Tc5Si3(112) (I4/mcm)
functional: r2SCAN
surface energy σ: 2.34 J/m2

GaInAsP(013) (I212121)
functional: r²SCAN+rVV10
surface energy σ: 0.95 J/m2

Bi2Sb2Te3Se3(11-20) (R3m)
functional: r²SCAN+rVV10
surface energy σ: 0.51 J/m2

PbNd2Si2Se8 (Cc), (11-1) surface
functional: r²SCAN+rVV10
surface energy σ: 0.43 J/m2

Ga4HgAs4S(130) (I-4)
functional: r²SCAN+rVV10
surface energy σ: 0.80 J/m2

Tl4AuDy5(001) (P4/mmm)
functional: PBEsol
surface energy σ: 1.18 J/m2

ZnCo4Ti3(10-10) (R-3m)
functional: r2SCAN
surface energy σ: 2.67 J/m2

In3GaSb4 (I-42m), (102) surface
functional: r²SCAN+rVV10
surface energy σ: 0.58 J/m2

Ba7Bi3O2 (I4/mmm), (110) surface
functional: r2SCAN
surface energy σ: 0.42 J/m2

SmKB12(111) (Fm-3m)
functional: PBEsol
surface energy σ: 2.06 J/m2

Ga2InNi3(30-31) (P6/mmm), spin polarization neglected
functional: r2SCAN
surface energy σ: 1.59 J/m2

Li3Sc5O8 (R-3m), (01-15) surface
functional: r2SCAN
surface energy σ: 1.20 J/m2

LiRa3Ti5Ta3O21 (Cmc21), (101) surface
functional: r2SCAN
surface energy σ: 1.02 J/m2

RbNbTeO6 (Imma), (101) surface
functional: r2SCAN
remark: perhaps lowered by a distortion
surface energy σ: 1.11 J/m2

wolframite-type MoMnO4(110) (P2/c)
functional: r²SCAN+U
surface energy σ: 0.67 J/m2

In9Co2Sr(10-10) (P6/mmm), spin polarization neglected
functional: r2SCAN
surface energy σ: 0.76 J/m2